First-principles data

1. amorphous SiO2 with 4.1 OH per nm², reaction O-H* + Hf(MeCp)2Me(OMe) → O-Hf(MeCp)2Me* + MeOH (Hf(MeCp)2Me(OMe) = methoxo(methyl)bis(methylcyclopentadienyl)hafnium) at a full inhibitor layer of (dimethylamino)trimethylsilane (bound by SiMe3(NMe2) + H* → SiC3H9* + C2H7N; 2.8 per nm²), less one molecule per cell,, 1.45 nm² cell: r2SCAN+rVV10 (remark: an unconfirmed saddle; one patch of a glass that a learned potential made; the slab has a lower form) Bader charge of the reacting H atom at the transition state 0.66 e, Bader charge of the reacting Hf atom at the transition state 2.27 e
2. C interstitial at an asymmetric CSL boundary in bcc Mo, Σ = 17, θ = 61.9°, boundary planes (1 -5 5)/(-7 -1 1), stability rank 14 (of 64 sites, from the most stable down) by ML interatomic potential, 0.71 solute atoms per nm² of area: LAK + Landauer transport (remark: the same calculation in r2SCAN missed its lab check on pure metals' clean boundaries) specific resistance added to the clean boundary's 0.045 fΩ m², specific resistance 1.07 fΩ m², mean electron reflection probability (incident from the (1 -5 5) grain) 54.2 %, mean electron reflection probability (incident from the (-7 -1 1) grain) 56.8 %, Landauer conductance per area 0.5184 ×10¹⁵ S/m²
3. gas-phase reaction Ti(OtBu)4 + H2 → TiH(OtBu)3 + tBuOH: PBE0-D3(BJ) (remark: not checked against measurements; the saddle lies below the separated products) activation enthalpy at 298 K (one step, from separated reactants) 140.3 kJ/mol, activation entropy at 298 K and 1 bar (one step, from separated reactants) -132 J/(mol K)
4. gas-phase dissociative electron attachment e⁻ + Re(NMe2) → Re + NMe2⁻: B2GP-PLYP-D3(BJ)//ωB97X-D3(BJ) (remark: not checked against measurements) thermochemical threshold energy at 0 K 1.87 eV
5. Lu-substituted polar orthorhombic Hf0.5Zr0.5O2 with Lu on 6.25% of cation sites and 1.56% of the O sites vacant to compensate it, (111) thin film under -2% biaxial strain, one quasirandom Hf15Zr15Lu2O63 supercell: r2SCAN+rVV10 mean Bader charge of Lu 2.20 e, mean Bader charge of Hf 2.72 e, mean Bader charge of Zr 2.68 e, mean Bader charge of O -1.36 e
6. pristine Cu(111), tricarbonyl(trimethylenemethane)ruthenium adsorbed on a full inhibitor layer of benzotriazole (bound by benzotriazole → C6H4N3* + ½ H2; 4.7 per nm²), 1.48 nm² supercell: r2SCAN+rVV10 shortest distance from the molecule's C to an inhibitor's H 2.68 Å, height of the precursor's Ru above the undisturbed layer's top heavy atom 3.4 Å, net Bader charge of the adsorbed molecule -0.01 e
7. CH3 adlayer on the Si/Ti-terminated C54-TiSi2(131) surface (a < b < c), surface cell area 1.11 nm²: rev-vdW-DF2 (remark: the surface itself rearranges) work function (10.0 per nm²) 3.95 eV, mean Bader charge per adsorbate (10.0 per nm²) -0.63 e, work function (10.9 per nm²) 3.79 eV, mean Bader charge per adsorbate (10.9 per nm²) -0.64 e
8. amorphous In-Zn oxide (In:Zn = 1:3), O atom (bonded to 1 In and 2 Zn; to 1 In and 3 Zn without the defect; 3.04 Å from the defect) at an O vacancy holding two H (charge 0; as two H on metals; the missing O was bonded to 3 In and 1 Zn; nearest metals In at 2.1 Å, Zn at 2.1 Å, In at 2.2 Å, In at 2.6 Å and Zn at 2.9 Å): r²SCAN (remark: not checked against measurements; a learned potential made the glass; with the core hole its sign may differ) initial-state O 1s binding-energy shift (relative to its element's mean in the defect-free film) -0.03 eV, initial-state O 1s binding-energy shift (relative to the same atom without the defect) -0.01 eV
9. amorphous 2:3:1 indium-gallium-zinc oxide, O atom (bonded to 3 In and 1 Zn; 2.88 Å from the defect) at an O vacancy holding two H (charge 0; as two H on metals; the missing O was bonded to 1 In and 2 Ga; nearest metals Ga at 1.8 Å, In at 2.1 Å, Ga at 2.5 Å, Zn at 3.3 Å and Ga at 3.4 Å): LAK on r2SCAN geometries (remark: such values missed their lab check; a learned potential made the glass) quadrupole coupling C_Q of ¹⁷O 1.56 MHz
10. S segregated at the Σ9 (221)[1-10] symmetric tilt grain boundary in fcc Ir, most favorable interstitial site, 1 solute per 0.89 nm² of boundary: r²SCAN (remark: this method missed its lab check) segregation energy from a substitutional site in bulk Ir (negative if bound) -1.41 eV
11. addition channel of the gas-phase MoOCl3 + HCl reaction leading to Mo(OH)Cl4: PW6B95-D3(BJ)//ωB97X-D3(BJ) (remark: not checked against measurements) reaction enthalpy at 298 K 1.1 kJ/mol
12. first transition state in the aqueous cleavage of the Si-O bond of Si(OSiH3)3-OH (a cluster model of SiO2) by F⁻ with NH4⁺, 3 further explicit waters, etchant at 1 mol/L, its parts already together, associative path; at this point: Si-F forms: ωB97M-V/SMD//B3LYP-D4 Si-O Wiberg bond order (bond to the leaving group) 0.74, intrinsic atomic orbital charge on the central Si 1.89 e, intrinsic atomic orbital charge on the leaving O -0.88 e, Si-F Wiberg bond order (forming bond) 0.20
13. the reaction NHN* → N2* + H* on Ru(10-15): harmonic transition-state theory on optB88-vdW//rev-vdW-DF2 (remark: the same calculation in rev-vdW-DF2 missed its lab check on barriers) log10 of the forward rate constant in s⁻¹ (200 °C) 3.3, log10 of the forward rate constant in s⁻¹ (300 °C) 5.1, log10 of the forward rate constant in s⁻¹ (400 °C) 6.3, log10 of the backward rate constant in s⁻¹ (300 °C, per site at unit coverages) 1.6
14. H_i in a-In-Ga-Sn-O (In:Ga:Sn = 4:1:1), 155-atom model no. 1: HSE06 + transition-state theory with r2SCAN prefactors (remark: a learned potential made the glass; the activation energy is too high, to judge by measurements) log10 of the defect's diffusivity in cm²/s (charge +1, at 100 °C) -19.5, log10 of the defect's diffusivity in cm²/s (charge +1, at 200 °C) -15.8, log10 of the defect's diffusivity in cm²/s (charge +1, at 300 °C) -13.4, log10 of the defect's diffusivity in cm²/s (charge +1, at 400 °C) -11.7
15. atomic F adsorbed on Pt(111), with a quarter layer of O in fcc hollows (2×2), surface concentration 0.94E14 cm-2: vdW-DF2 shortest bond from adsorbate F to surface Pt 2.02 Å
16. cubic Ag (Fm-3m), W_Ag at the (111) CTB: r²SCAN (remark: not checked against measurements) segregation energy (on the site nearest the fault plane, negative if bound) 0.033 eV, segregation energy (on the lowest site near the fault, negative if bound) 0.012 eV
17. surface of amorphous HfO2, initially clean, with HBr adsorbed at an areal density of 2.5 nm⁻², reaction HBr(g) → HBr(surface, split or whole), 1.20 nm² surface cell: RPBE//r2SCAN+rVV10 (remark: not checked against measurements; a rebuilt layer, which a real surface needn't reach; one patch of a glass that a learned potential made) mean reaction energy (from zero up to this coverage) -1.17 eV, mean reaction energy (from 0.8 per nm² up to this coverage) -0.85 eV
18. reaction SiH4* + F* → SiH3* + HF* on Mo/Si-terminated tetragonal MoSi2(110): optB88-vdW//rev-vdW-DF2 (remark: the same calculation in rev-vdW-DF2 missed its lab check) activation barrier from the separately adsorbed reactants 1.15 eV
19. bare Rh(111), Si atom (in Cl2Si; bonded to 2 Cl, and to 3 Rh of the surface) of reacted SiH2Cl2 (split into Cl2Si (on Rh) and 2 × H (on Rh)), coverage 1.01 per nm²: r2SCAN ΔSCF on r2SCAN+rVV10 geometries (remark: its lab check passed, but had no case like this; other products may be lower) core-level Si 2p3/2 binding energy (from the Fermi level, calibrated to one measured line) 100.42 eV
20. 4-atom Au cluster on the bare, p(2×2)-reconstructed Ge(100) surface with buckled dimers, putative global minimum, unreacted with the surface: HSE06+D3(BJ)//r2SCAN+rVV10 (remark: the same calculation in r2SCAN+rVV10 missed its lab check; may include a change of the surface itself; rests on an intact structure that is metastable against reacting with the surface; the flat form isn't level) binding energy per atom against isolated adatoms (positive if bound) 0.27 eV
21. one excess H2O in molecular or dissociated (2 OH) form in a-InGaZnO4 with its density lowered to 4.75 g/cm³, mean over sites beside voids, Fermi level at the conduction band minimum, against water vapour: HSE06 (relaxed in HSE06) (remark: a learned potential made the glass; not checked against measurements, and a related check on crystals missed; without dispersion) formation energy (charge 0, as two hydroxyls) -1.47 eV, formation energy (charge 0, as a whole molecule) -1.00 eV
22. amorphous In-Ga-Zn oxide (In:Ga:Zn = 4:1:1), O atom (bonded to 3 In; 2.80 Å from the defect) at an O vacancy holding two H (charge +2; as one H on metal and a hydroxyl; the missing O was bonded to 4 In; nearest metals In at 2.1 Å, In at 2.2 Å, In at 2.3 Å, In at 2.7 Å and In at 3.6 Å): r²SCAN (remark: such values missed their lab check; a learned potential made the glass; includes a lasting rearrangement of the glass) quadrupole coupling C_Q of ¹⁷O 5.46 MHz, field-gradient asymmetry η 0.45
23. α-Al2O3, Rh_i, N↑ − N↓ equivalent to 0 μB at q = +3 and 1 μB at q = +2, higher-lying local minimum at q = +3: HSE (remark: from an extrapolated curve; such barriers missed their lab check, and real ones can be far lower) classical capture barrier from the configuration-coordinate curves (electron capture at charge +3) 1.87 eV
24. the reaction cyclo[CH2CH2CH2CH2CH2]* → cyclo[CH2CH2CH2CH2CH]* + H* on Co(0001): r2SCAN+rVV10//rev-vdW-DF2 (remark: not checked against measurements) reaction energy (each species adsorbed separately) -0.15 eV
25. gas-phase dissociation GaMe2F → GaMe2 + F: ωB97M-V//ωB97X-D3(BJ) (remark: not checked against measurements) bond dissociation energy at 0 K 5.81 eV
26. gaseous Ru(acnac)2, acnac: 4-methylamino-3-penten-2-onato: r2SCAN-D4//PBE0-D3(BJ) energy of the singlet relative to the triplet 27.2 kJ/mol
27. gas-phase silylation Ir(acac)(cod) + SiH4 → Ir(SiH3)(cod) + Hacac, Hacac: acetylacetone (enol), acac: acetylacetonate, cod: 1,5-cyclooctadiene: transition-state theory with Eckart tunneling on ωB97M-V//ωB97X-D3(BJ) (remark: not checked against measurements; in ωB97M-V at 300 °C it's limited by the products' separation, so only an upper bound) log10 of the rate constant in cm³ molecule⁻¹ s⁻¹ (100 °C, high-pressure limit) -29.4, log10 of the rate constant in cm³ molecule⁻¹ s⁻¹ (200 °C, high-pressure limit) -24.4, log10 of the rate constant in cm³ molecule⁻¹ s⁻¹ (300 °C, high-pressure limit) -21.2, log10 of the rate constant in cm³ molecule⁻¹ s⁻¹ (400 °C, high-pressure limit) -19.5
28. a-Si3N4 with 4.3 NH2/nm² and 4.3 NH/nm², reaction N-H* + HfCl4 → N-HfCl3* + HCl at a full inhibitor layer of trichloro(propyl)silane (bound by Si(nPr)Cl3 + H* → SiC3H7Cl2* + HCl; 2.6 per nm²), 1.16 nm² supercell: HSE06-D3(BJ)//r2SCAN+rVV10 (remark: not checked against measurements; an unconfirmed saddle; its edge-sharing tetrahedra may be unusually reactive; one patch of a glass that a learned potential made; the slab has a lower form) transition-state energy (relative to the separated reactants) 1.20 eV, activation barrier (from the adsorbed state) 1.96 eV, shift of the transition-state energy by the inhibitor (inhibited less uninhibited surface, each at its best site) 2.70 eV
29. GaN(000-1) with adsorbed H, reaction GaCH3(g) → GaCH3* (adsorption of a growth species), three out of four top-layer atoms carry H, 1.05 nm² simulation cell: RPBE//r2SCAN+rVV10 (remark: not checked against measurements) adsorption energy (negative if bound) -0.45 eV
30. tetragonal Ru2Al3 (I4/mmm), Ni_Al, 4e sublattice of Al: RPBE (remark: it's magnetic in only some functionals) local magnetic moment of the Ni defect atom along the cell's 0.00 μB
31. reaction of Al(CH3CH(CH2)CH3)2* with RuCl4* to form Al(CH3CH(CH2)CH3)2Cl* and RuCl3* on Al-terminated RuAl(100): rev-vdW-DF2 (remark: this method puts whole depositions too far uphill; a bond is so stretched that an adsorbate may be little more than its pieces) reaction energy (each species adsorbed separately) -0.70 eV
32. wurtzite ZnO with Mg on 33.3% of the cation sites, (0001) film at +3% biaxial strain, one quasi-random Zn32Mg16O48 cell, uniform polarization reversal through the layered hexagonal structure: r²SCAN (remark: not checked against measurements) switching barrier 62.7 meV per formula unit, energy of the reversed state relative to the start, with the dopants left in place -0.1 meV per formula unit